Computed values

AgSbO2 (Pma2) by rev-vdW-DF2 → volume 15.7 Å3/atom